Simulation summary

## monoclinic ZrO2 (P21/c), vanadium (V, which isn't a vacancy) on Zr's site, net spin 0 μB at charge +1 and 1 μB at charge 0
r2SCAN results
remark: the host also self-traps holes; such barriers missed their lab check, and real ones can be far lower
classical capture barrier from the configuration-coordinate curves (hole capture at charge 0): 0.17 eV
Marcus capture barrier (hole capture at charge 0): 0.07 eV

## ZrHfO$_4$ (Pc), complex formed by interstitial H and W at the Hf position, μ$_{tot}$(q = +2) = 1 μB, μ$_{tot}$(q = +1) = 2 μB, q = +1 in a metastable atomic configuration
DD-r2SCAN results
remark: the pair isn't bound at some charges; such barriers missed their lab check, and real ones can be far lower
classical capture barrier from the configuration-coordinate curves (electron capture at charge +2): 0.93 eV
Marcus capture barrier (electron capture at charge +2): 0.85 eV

## ferroelectric orthorhombic HfO$_2$, Sr at the Hf position, total magnetization (μB): 1 for q = -1, 0 for q = -2
DD-r2SCAN results
remark: one charge is never the lowest (negative U); from an extrapolated curve; such barriers missed their lab check, and real ones can be far lower
classical capture barrier from the configuration-coordinate curves (electron capture at charge -1): 1.77 eV
Marcus capture barrier (electron capture at charge -1): 2.48 eV
classical capture barrier from the configuration-coordinate curves (hole capture at charge -2): 0.01 eV
Marcus capture barrier (hole capture at charge -2): 0.00 eV

## β-Ga$_2$O$_3$, complex formed by the O vacancy and N at the O position, on O bonded to 3 Ga at 1.91 Å on average and O bonded to 4 Ga at 2.01 Å on average, magnetization 0 μB per cell at charge +1 and 1 μB per cell at charge 0, not the lowest-energy form at charge +1
HISS results
remark: one charge is never the lowest (negative U); one vibration describes it poorly; from an extrapolated curve; such barriers missed their lab check, and real ones can be far lower
classical capture barrier from the configuration-coordinate curves (electron capture at charge +1): 0.21 eV
Marcus capture barrier (electron capture at charge +1): 0.12 eV

## zinc-blende ZnSe (F$\bar{4}$3m), Cr at the Zn position, total magnetization (μB): 4 for q = 0, 5 for q = -1
HISS results
remark: such barriers missed their lab check, and real ones can be far lower
classical capture barrier from the configuration-coordinate curves (electron capture at charge 0): 0.03 eV
Marcus capture barrier (electron capture at charge 0): 0.04 eV

## diamond-cubic Ge (Fd$\bar{3}$m), complex formed by a substitutional Bi dopant and a substitutional As dopant, total magnetization (μB): 0 for q = +2, 1 for q = +1
DD-r2SCAN results
remark: one charge is never the lowest (negative U); the pair isn't bound at some charges; such barriers missed their lab check, and real ones can be far lower
classical capture barrier from the configuration-coordinate curves (hole capture at charge +1): 0.04 eV

## wurtzite GaN, complex formed by B at the Ga position and As at the N position, total magnetization (μB): 1 for q = +1, 0 for q = 0
DD-r2SCAN results
remark: from an extrapolated curve; such barriers missed their lab check, and real ones can be far lower
classical capture barrier from the configuration-coordinate curves (hole capture at charge 0): 0.06 eV

## beta-Si$_3$N$_4$ (P6$_3$/m), complex formed by interstitial H and Ti at the Si position, total magnetization (μB): 0 for q = -1, 1 for q = -2
DD-r2SCAN results
remark: from an extrapolated curve; such barriers missed their lab check, and real ones can be far lower
classical capture barrier from the configuration-coordinate curves (electron capture at charge -1): 0.43 eV

## diamond cubic Si, complex formed by a substitutional Zn dopant and a substitutional Se dopant, total magnetization (μB): 1 for q = +1, 0 for q = 0
HSE06 results
remark: from an extrapolated curve; such barriers missed their lab check, and real ones can be far lower
classical capture barrier from the configuration-coordinate curves (electron capture at charge +1): 1.40 eV
Marcus capture barrier (electron capture at charge +1): 1.92 eV
classical capture barrier from the configuration-coordinate curves (hole capture at charge 0): 0.02 eV
Marcus capture barrier (hole capture at charge 0): 0.02 eV

## wurtzite BeO (P63mc), interstitial H, net spin 0 μB at charge +1 and 1 μB at charge 0, in a metastable form at charge +1
DD-r2SCAN results
remark: one charge is never the lowest (negative U); one vibration describes it poorly; the carrier changes its orbital on the way; from an extrapolated curve; such barriers missed their lab check, and real ones can be far lower
classical capture barrier from the configuration-coordinate curves (electron capture at charge +1): 0.01 eV

## cubic Y2O3 (Ia-3), Fe on Y's site, on the Y site with 6 O neighbours at a mean 2.28 Å, net spin 4 μB at charge +1 and 5 μB at charge 0
HSE06 results
remark: the host also self-traps holes; such barriers missed their lab check, and real ones can be far lower
classical capture barrier from the configuration-coordinate curves (hole capture at charge 0): 0.01 eV
Marcus capture barrier (hole capture at charge 0): 0.02 eV

## zinc-blende CdTe, Os at the Cd position, total magnetization (μB): 1 for q = +1, 2 for q = 0
HISS results
remark: the spin is unsure; from an extrapolated curve; such barriers missed their lab check, and real ones can be far lower
classical capture barrier from the configuration-coordinate curves (electron capture at charge +1): 0.42 eV
classical capture barrier from the configuration-coordinate curves (hole capture at charge 0): 0.40 eV

## BN (F$\bar{4}$3m), Mn at the B position, μ$_{tot}$(q = +1) = 3 μB, μ$_{tot}$(q = 0) = 4 μB, q = +1 in a metastable atomic configuration
HISS results
remark: from an extrapolated curve; such barriers missed their lab check, and real ones can be far lower
classical capture barrier from the configuration-coordinate curves (hole capture at charge 0): 0.58 eV

## 4H-SiC (P6$_3$mc), complex formed by the Si vacancy and Ti at the Si position, hk configuration on the Si sublattice, M = 2 μB (q = 0) and 3 μB (q = -1), metastable geometry in the 0 charge state
HISS results
remark: the same atoms are lower as another defect; may be a broken-symmetry spin state; the spin is unsure; the pair isn't bound at some charges; such barriers missed their lab check, and real ones can be far lower
classical capture barrier from the configuration-coordinate curves (hole capture at charge -1): 0.91 eV
Marcus capture barrier (hole capture at charge -1): 1.03 eV

## rhombohedral LaAlO3 (R-3c), Co on Al's site, net spin 2 μB at charge 0 and 3 μB at charge -1, in a metastable form at charge 0
r2SCAN results
remark: a lower electronic state was found; such barriers missed their lab check, and real ones can be far lower
classical capture barrier from the configuration-coordinate curves (electron capture at charge 0): 0.56 eV
Marcus capture barrier (electron capture at charge 0): 0.61 eV
classical capture barrier from the configuration-coordinate curves (hole capture at charge -1): 0.17 eV
Marcus capture barrier (hole capture at charge -1): 0.13 eV

## zinc-blende ZnS, N at the S position, total magnetization (μB): 1 for q = 0, 0 for q = -1
r2SCAN results
remark: one vibration describes it poorly; one charge would lose its carrier to a band; such barriers missed their lab check, and real ones can be far lower
classical capture barrier from the configuration-coordinate curves (electron capture at charge 0): 0.50 eV